Computed values

Calculations on an O vacancy near the interface of Al2O3 on Al0.25Ga0.75N(0001) (1.7 Å into the amorphous Al2O3 from interface 2, the N face, (000-1), of Al0.25Ga0.75N against Al2O3, total charge +1, reaction: H in the O vacancy → the vacancy + H on a nearby anion) with HSE06 + transition-state theory with a kT/h prefactor (remark: one path at one site in one model; a higher saddle may be missing; not checked against measurements) yield a log10(k_forward [s⁻¹]), ZPE included, at 125 °C of -27.8 and a log10(k_forward [s⁻¹]), ZPE included, at 400 °C of -11.0. With HSE06 + transition-state theory with a kT/h prefactor, we obtain for a Ge•(Si₂Ge) dangling bond near the relaxed Si0.5Ge0.5(001)/SiO2 boundary (0.5 Å into the Si0.5Ge0.5 from interface 2, total charge 0, reaction: Ge• + H2O → Ge-OH + H) (remark: one path at one site in one model; the released atom ends up bonded, not free; not checked against measurements) a log10(k_forward [s⁻¹]), ZPE included, at 125 °C of -0.7, a log10(k_forward [s⁻¹]), ZPE included, at 400 °C of 5.1, a log10 of the reverse-reaction rate per second with zero-point vibrational energy correction, 125 °C of 2.8 and a log10 of the reverse-reaction rate per second with zero-point vibrational energy correction, 400 °C of 7.1. With HISS + transition-state theory with a kT/h prefactor, we obtain for an O_3≡Si• defect near the SiO2/Si(001) interface (model 2) (2.6 Å into the amorphous SiO2 from interface 1, total charge 0, reaction: Si-F + H2O → Si-OH + HF) (remark: one path at one site in one model; not checked against measurements) a log10(k_forward [s⁻¹]), ZPE included, at 125 °C of -6.2, a log10(k_forward [s⁻¹]), ZPE included, at 400 °C of 1.8, a log10 of the reverse-reaction rate per second with zero-point vibrational energy correction, 125 °C of 2.7 and a log10 of the reverse-reaction rate per second with zero-point vibrational energy correction, 400 °C of 7.1. With HSE06 + transition-state theory with a kT/h prefactor, we obtain for oxygen vacancy near the interface of germanium (001) with GeO2 (1.9 Å into the amorphous GeO2 from interface 1, total charge +1, reaction: Ge-H-Ge → Ge-Ge + H on a nearby anion) (remark: one path at one site in one model; not checked against measurements) a log10(k_forward [s⁻¹]), ZPE included, at 125 °C of -6.3 and a log10(k_forward [s⁻¹]), ZPE included, at 400 °C of 1.8. Calculations on an O vacancy near the interface of orthorhombic Hf0.5Zr0.5O2(100) on amorphous SiO2 (1.8 Å into the amorphous SiO2 from interface 1, total charge 0, reaction: Si-Si + HF → Si-F + H-Si) with RPBE + transition-state theory with a kT/h prefactor (remark: one path at one site in one model; an end point may not be fully relaxed; may include a change elsewhere in the stack; not checked against measurements) yield a log10(k_forward [s⁻¹]), ZPE included, at 125 °C of -7.4 and a log10(k_forward [s⁻¹]), ZPE included, at 400 °C of 1.1. With HSE06+D3(BJ) + transition-state theory with a kT/h prefactor, we obtain for an O dangling bond (backed by one Hf) near the interface of amorphous HfO2 on monolayer MoS2 (1.4 Å into the amorphous HfO2 from interface 1, total charge 0, reaction: O-H + H′2 → O-H′ + HH′) (remark: one path at one site in one model; more than one step, with one saddle converged; not checked against measurements) a log10(k_forward [s⁻¹]), ZPE included, at 125 °C of -0.5, a log10(k_forward [s⁻¹]), ZPE included, at 400 °C of 5.2, a log10 of the reverse-reaction rate per second with zero-point vibrational energy correction, 125 °C of -0.5 and a log10 of the reverse-reaction rate per second with zero-point vibrational energy correction, 400 °C of 5.2. Calculations on an O vacancy near the interface of SiO2 on 4H-SiC(11-20) (3.2 Å into the amorphous SiO2 from interface 1, total charge 0, reaction: Si-Si + H2 → Si-H + H-Si) with r2SCAN + transition-state theory with a kT/h prefactor (remark: one path at one site in one model; may include a change elsewhere in the stack; not checked against measurements) yield a log10(k_forward [s⁻¹]), ZPE included, at 125 °C of -20.9, a log10(k_forward [s⁻¹]), ZPE included, at 400 °C of -6.8, a log10 of the reverse-reaction rate per second with zero-point vibrational energy correction, 125 °C of -20.1 and a log10 of the reverse-reaction rate per second with zero-point vibrational energy correction, 400 °C of -6.4. With HISS + transition-state theory with a kT/h prefactor, we obtain for an N(Si)2 dangling-bond defect near the interfaces of Si3N4 with the polar faces of GaN (3.3 Å into the amorphous Si3N4 from interface 1, the Ga face, (0001), of GaN against Si3N4, total charge 0, reaction: N• + H2 → N-H + H) (remark: one path at one site in one model; not checked against measurements) a log10(k_forward [s⁻¹]), ZPE included, at 125 °C of 9.7, a log10(k_forward [s⁻¹]), ZPE included, at 400 °C of 11.2, a log10 of the reverse-reaction rate per second with zero-point vibrational energy correction, 125 °C of 1.7 and a log10 of the reverse-reaction rate per second with zero-point vibrational energy correction, 400 °C of 6.5. With RPBE + transition-state theory with a kT/h prefactor, we obtain for Si dangling bond (Ge, O, Si back bonds) near the interface in HfO2/SiO2/Si0.5Ge0.5(001) strained to match Si (0.4 Å into the Si0.5Ge0.5 from interface 4, the lower (001) face of Si0.5Ge0.5 against SiO2, total charge 0, reaction: Si• + H2O → Si-OH + H) (remark: one path at one site in one model; the released atom ends up bonded, not free; more than one step, with one saddle converged; not checked against measurements) a log10(k_forward [s⁻¹]), ZPE included, at 125 °C of 0.2, a log10(k_forward [s⁻¹]), ZPE included, at 400 °C of 5.7, a log10 of the reverse-reaction rate per second with zero-point vibrational energy correction, 125 °C of -2.3 and a log10 of the reverse-reaction rate per second with zero-point vibrational energy correction, 400 °C of 4.1. Calculations on a Ga dangling bond (backed by three N) near the interface of SiO2 on the polar faces of GaN (0.7 Å into the GaN from interface 1, the Ga face, (0001), of GaN against SiO2, total charge 0, reaction: among the atoms of Ga-H + HCl, a step that breaks Ga-H and O-H and forms Ga-Cl and H-H) with HSE06 + transition-state theory with a kT/h prefactor (remark: one path at one site in one model; a more direct path may be much lower; not checked against measurements) yield a log10(k_forward [s⁻¹]), ZPE included, at 125 °C of 8.5, a log10(k_forward [s⁻¹]), ZPE included, at 400 °C of 10.5, a log10 of the reverse-reaction rate per second with zero-point vibrational energy correction, 125 °C of 6.6 and a log10 of the reverse-reaction rate per second with zero-point vibrational energy correction, 400 °C of 9.4. Calculations on a regular bond between Ga and O near the interface of amorphous SiO2 on β-phase Ga2O3(-201) (0.0 Å into the β-Ga2O3 from interface 1, total charge 0, reaction: Ga-O + HCl → Ga-Cl + H-O) with HSE06 + transition-state theory with a kT/h prefactor (remark: one path at one site in one model; the bonds that change differ from those named; not checked against measurements) yield a log10(k_forward [s⁻¹]), ZPE included, at 125 °C of -3.6, a log10(k_forward [s⁻¹]), ZPE included, at 400 °C of 3.4, a log10 of the reverse-reaction rate per second with zero-point vibrational energy correction, 125 °C of -5.4 and a log10 of the reverse-reaction rate per second with zero-point vibrational energy correction, 400 °C of 2.3. Calculations on a normal As-As bond close to the interface between Al2O3 and the As-terminated In0.5Ga0.5As(001) surface (1.2 Å into the In0.5Ga0.5As from interface 1, the upper As-terminated (001) face of In0.5Ga0.5As against Al2O3, total charge 0, reaction: among the atoms of As-As + NH3, a step that breaks As-Al, O-Al and N-H and forms As-H) with r2SCAN + transition-state theory with a kT/h prefactor (remark: one path at one site in one model; a more direct path may be much lower; the reactants have a lower arrangement; not checked against measurements) yield a log10(k_forward [s⁻¹]), ZPE included, at 125 °C of 1.0 and a log10(k_forward [s⁻¹]), ZPE included, at 400 °C of 6.1. Calculations on an O dangling bond backed by one Hf near the amorphous HfO2/monolayer WSe2 interface (1.2 Å into the amorphous HfO2 from interface 1, total charge 0, reaction: O-H → bare O + H on a nearby anion) with RPBE + transition-state theory with a kT/h prefactor (remark: one path at one site in one model; not checked against measurements) yield a log10(k_forward [s⁻¹]), ZPE included, at 125 °C of -7.2, a log10(k_forward [s⁻¹]), ZPE included, at 400 °C of 1.2, a log10 of the reverse-reaction rate per second with zero-point vibrational energy correction, 125 °C of 7.7 and a log10 of the reverse-reaction rate per second with zero-point vibrational energy correction, 400 °C of 10.1. With RPBE + transition-state theory with a kT/h prefactor, we obtain for Ge dangling bond back-bonded to two Ge and one O near the Al2O3/Ge(001) interface (0.3 Å into the Ge from interface 2, the lower (001) face of Ge against Al2O3, total charge 0, reaction: Ge-H → H in one of that atom's back bonds) (remark: one path at one site in one model; not checked against measurements) a log10(k_forward [s⁻¹]), ZPE included, at 125 °C of 4.5 and a log10(k_forward [s⁻¹]), ZPE included, at 400 °C of 8.2. With HSE06 + transition-state theory with a kT/h prefactor, we obtain for an intact Si-O bond near the HfO2/Si interface on the (001) face (0.1 Å into the Si from interface 2, the lower (001) face of Si against HfO2, total charge 0, reaction: Si-O + H2 → Si-H + H-O) (remark: one path at one site in one model; not checked against measurements) a log10(k_forward [s⁻¹]), ZPE included, at 125 °C of -17.2 and a log10(k_forward [s⁻¹]), ZPE included, at 400 °C of -4.7. With HISS + transition-state theory with a kT/h prefactor, we obtain for an O vacancy near the interface of SiO2 on Si0.75Ge0.25(001) strained to Si (5.7 Å into the amorphous SiO2 from interface 1, total charge 0, reaction: Si-Si + NH3 → Si-NH2 + H-Si) (remark: one path at one site in one model; an end point may not be fully relaxed; may include a change elsewhere in the stack; the path dips below its start; not checked against measurements) a log10(k_forward [s⁻¹]), ZPE included, at 125 °C of 2.1 and a log10(k_forward [s⁻¹]), ZPE included, at 400 °C of 6.8. Calculations on an O vacancy near the interface of HfSiO4 on Si(001) (0.4 Å into the amorphous HfSiO4 from interface 1, the upper (001) face of Si against HfSiO4, total charge +2, reaction: H in the O vacancy + H on a nearby anion → the vacancy + H2) with r2SCAN + transition-state theory with a kT/h prefactor (remark: one path at one site in one model; the reactants have a lower arrangement; not checked against measurements) yield a log10(k_forward [s⁻¹]), ZPE included, at 125 °C of 3.2 and a log10(k_forward [s⁻¹]), ZPE included, at 400 °C of 7.4. Calculations on a threefold-coordinated N with a dangling bond (bonded to two Si and one Ga) near Si3N4/Al0.25Ga0.75N interfaces on polar Al0.25Ga0.75N faces (1.4 Å into the amorphous Si3N4 from interface 1, the metal face, (0001), of Al0.25Ga0.75N against Si3N4, total charge 0, reaction: N-H + H′2 → N-H′ + HH′) with RPBE + transition-state theory with a kT/h prefactor (remark: one path at one site in one model; more than one step, with one saddle converged; not checked against measurements) yield a log10(k_forward [s⁻¹]), ZPE included, at 125 °C of -5.9, a log10(k_forward [s⁻¹]), ZPE included, at 400 °C of 2.0, a log10 of the reverse-reaction rate per second with zero-point vibrational energy correction, 125 °C of -5.9 and a log10 of the reverse-reaction rate per second with zero-point vibrational energy correction, 400 °C of 2.0. Calculations on a Si dangling bond backed by two Si and one Ge near the interface of the HfO2/SiO2 stack on Si0.75Ge0.25(001) strained to Si (0.4 Å into the Si0.75Ge0.25 from interface 1, the upper (001) face of Si0.75Ge0.25 against SiO2, total charge 0, reaction: Si• + HCl → Si-Cl + H) with r2SCAN + transition-state theory with a kT/h prefactor (remark: one path at one site in one model; the released atom ends up bonded, not free; an end point may not be fully relaxed; not checked against measurements) yield a log10(k_forward [s⁻¹]), ZPE included, at 125 °C of -1.5 and a log10(k_forward [s⁻¹]), ZPE included, at 400 °C of 4.6. With HSE06 + transition-state theory with a kT/h prefactor, we obtain for a dangling bond on an N atom bonded to three Ga, near the Al2SiO5–GaN(0001) interface (1.1 Å into the GaN from interface 2, the N face, (000-1), of GaN against Al2SiO5, total charge 0, reaction: N-H + H′2 → N-H′ + HH′) (remark: one path at one site in one model; not checked against measurements) a log10(k_forward [s⁻¹]), ZPE included, at 125 °C of -5.6, a log10(k_forward [s⁻¹]), ZPE included, at 400 °C of 2.2, a log10 of the reverse-reaction rate per second with zero-point vibrational energy correction, 125 °C of -5.6 and a log10 of the reverse-reaction rate per second with zero-point vibrational energy correction, 400 °C of 2.2. With r2SCAN + transition-state theory with a kT/h prefactor, we obtain for a regular Si-O bond near the interface of amorphous La2O3 on amorphous SiO2 (2.7 Å into the amorphous SiO2 from interface 1, total charge 0, reaction: Si-O + NH3 → Si-NH2 + H-O) (remark: one path at one site in one model; not checked against measurements) a log10(k_forward [s⁻¹]), ZPE included, at 125 °C of -18.7, a log10(k_forward [s⁻¹]), ZPE included, at 400 °C of -5.5, a log10 of the reverse-reaction rate per second with zero-point vibrational energy correction, 125 °C of -18.5 and a log10 of the reverse-reaction rate per second with zero-point vibrational energy correction, 400 °C of -5.5. With HSE06 + transition-state theory with a kT/h prefactor, we obtain for an O-vacancy defect near the Al2O3–4H-SiC(0001) interface (5.4 Å into the amorphous Al2O3 from interface 1, the Si face, (0001), of 4H-SiC against Al2O3, total charge +1, reaction: H in the O vacancy → the vacancy + H on a nearby anion) (remark: one path at one site in one model; not checked against measurements) a log10(k_forward [s⁻¹]), ZPE included, at 125 °C of -15.0 and a log10(k_forward [s⁻¹]), ZPE included, at 400 °C of -3.4. With r2SCAN + transition-state theory with a kT/h prefactor, we obtain for an O vacancy near the interface of orthorhombic HfO2(100) on amorphous Al2O3 (0.7 Å into the amorphous Al2O3 from interface 1, total charge +1, reaction: H in the O vacancy → the vacancy + H on a nearby anion) (remark: one path at one site in one model; an end point may not be fully relaxed; not checked against measurements) a log10(k_forward [s⁻¹]), ZPE included, at 125 °C of -34.5 and a log10(k_forward [s⁻¹]), ZPE included, at 400 °C of -14.9. Calculations on an O DB with two Al back bonds near the amorphous Al2O3/monolayer WSe2 interface (1.3 Å into the amorphous Al2O3 from interface 1, total charge 0, reaction: O-H → bare O + H on a nearby anion) with RPBE + transition-state theory with a kT/h prefactor (remark: one path at one site in one model; may include a change elsewhere in the stack; not checked against measurements) yield a log10(k_forward [s⁻¹]), ZPE included, at 125 °C of 7.5, a log10(k_forward [s⁻¹]), ZPE included, at 400 °C of 10.0, a log10 of the reverse-reaction rate per second with zero-point vibrational energy correction, 125 °C of 9.1 and a log10 of the reverse-reaction rate per second with zero-point vibrational energy correction, 400 °C of 10.9.